{"compound": "ordered Zr0.5Ti0.5Mo0.5W0.5O4", "space_group": "Pm", "method": "PBE", "density of states within about 0.4 eV of the Fermi energy [states/eV per atom]": 0.474, "DOS spin polarization near EF [%]": 16.80}
{"compound": "Mg2OsH6", "space_group": "Fm-3m", "method": "PW91", "volume per atom [Å³ per atom]": 8.2}
{"compound": "rhombohedral BaTiO3", "space_group": "R3m", "system": "-2% (0001) biaxial strain", "method": "HSE06", "calculated direct gap Eg,dir [eV]": 4.227, "observed": "unstrained BaTiO3 (tetragonal, P4mm): smallest direct gap = 3.05 eV (single crystal, 298 K, from k^2 extrapolation, optical absorption edge)"}
{"compound": "rock-salt SrTe", "space_group": "Fm-3m", "system": "-2.4% biaxial strain in the (111) plane", "method": "PBE+D3", "direction-averaged optical dielectric constant": 6.255, "mean long-wavelength refractive index": 2.501, "birefringence (ne − no)": 0.014, "observed": "unstrained SrTe (Fm-3m): refractive index = 2.408 (at 589 nm)"}
{"compound": "Fe3NiB2", "space_group": "Fmm2", "system": "+1.2% shear strain between [100] and [010]", "method": "MACE-MPA-0 (machine-learned potential)", "strain energy [meV atom⁻¹]": 0.467, "shear stress σs [GPa]": 1.387}
{"compound": "ordered Hf0.4Zr0.4Ti0.2Se2", "space_group": "R-3m", "method": "PBEsol", "E_f [eV atom⁻¹]": -1.00}
{"compound": "GeHfO4", "space_group": "P2_1/c", "method": "MACE-MPA-0 (machine-learned potential)", "lowest optical phonon frequency at Γ (imaginary shown as negative) [cm^-1]": 70.09}
{"compound": "MgSnGe2N4", "space_group": "Cm", "method": "HSE06@PBE", "calculated direct gap Eg,dir [eV]": 2.086}
{"compound": "Ga4Al2P5As", "space_group": "Pmm2", "system": "-1.5% uniaxial strain along [010]", "method": "PBEsol", "effective mass of electrons [m₀]": 0.37}
{"compound": "ordered Ba0.5Sr0.5MnO3", "space_group": "P-6m2", "system": "AFM, alternating (0001) planes", "method": "SCAN", "maximum atom-resolved spin moment [μ_B]": 2.626}
{"compound": "Y2InPb5", "space_group": "I4/mmm", "method": "PBEsol", "density of states within about 0.2 eV of the Fermi energy [states/eV per atom]": 0.571}
{"compound": "ordered AgCl0.25I0.75", "space_group": "P3m1", "system": "[1-100], [0001] shear strain component = +4.5%", "method": "PBE+D3(BJ)", "strain energy [meV atom⁻¹]": 0.115, "shear stress σs [GPa]": 0.034}
{"compound": "ordered Cd0.5Zn0.5Te", "space_group": "P-4m2", "system": "-2.4% (110) biaxial strain", "method": "PBEsol", "cell parameter a [Å]": 4.439, "c-axis length [Å]": 6.163, "crystallographic density Dx [g cm⁻³]": 5.929, "average distance from each atom to its closest neighbor [Å]": 2.668, "shortest Cd–neighbor distance in the first coordination shell [Å]": 2.775, "distance from cadmium to the furthest atom in its first coordination sphere [Å]": 2.775}
{"compound": "ordered HgS0.5Se0.5", "space_group": "P3m1", "system": "-0.75% (0001) biaxial strain", "method": "PET-OMat-S (machine-learned potential)", "volume per atom [Å³ per atom]": 28.7}
{"compound": "LiYPCl", "space_group": "R3m", "system": "+1.5% (0001) biaxial strain", "method": "PBE+D3(BJ)", "hole eff. mass (directional harmonic avg.) [m₀]": 1.990, "strain energy [meV atom⁻¹]": 2.875, "mean in-plane stress σ∥ (positive = tensile) [GPa]": 1.619}
{"compound": "TiSi3O8", "space_group": "C2", "method": "SevenNet-l3i5+D3(BJ) (machine-learned potential)", "volume per atom [Å³ per atom]": 16.5}
{"compound": "MgAs2O6", "space_group": "Cmmm", "method": "PBEsol", "volume per atom [Å³ per atom]": 9.8}
{"compound": "ordered MoS0.5Se1.5", "system": "two-dimensional (2D) nanosheet, -1.5% uniaxial strain along the shortest lattice vector", "method": "HSE06@PBE", "calculated direct gap Eg,dir [eV]": 2.102}
{"compound": "RbLiBa2Cl6", "space_group": "P4/mmm", "system": "at 3 GPa", "method": "HSE06", "calculated energy gap [eV]": 5.05}
{"compound": "InCuO", "space_group": "Aem2", "system": "[100] axis strained by -1.5%, remaining dimensions unchanged", "method": "r2SCAN", "density of states within about 0.4 eV of the Fermi energy [states/eV per atom]": 0.160}
{"compound": "NbZrSn2O8", "space_group": "P-4m2", "system": "in the NbZrTi2O8 lattice", "method": "optB88-vdW", "remark": "doubtful", "density of states within about 0.4 eV of the Fermi energy [states/eV per atom]": 0.243}
{"compound": "MgSiO3", "space_group": "R3c", "method": "RPBE", "effective mass of electrons [m₀]": 0.44}
{"compound": "cubic LaAlO3", "method": "PBEsol", "crystallographic density Dx [g cm⁻³]": 6.622, "average distance from each atom to its closest neighbor [Å]": 2.042, "cell parameter a [Å]": 3.771, "mean La-site bond distance (CN = 12) [Å]": 2.667, "observed": "a = 3.792 Å (cubic, cubic cell); LaAlO3 (perovskite, R-3c): density = 6.532 g/cm³ (from unit-cell volume)"}
{"compound": "ordered Cd0.5Zn0.5O", "space_group": "P3m1", "system": "-1% (0001) biaxial strain", "method": "MACE-MPA-0+D3(BJ) (machine-learned potential)", "remark": "without LO-TO splitting", "ω_max(Γ) [cm^-1]": 542}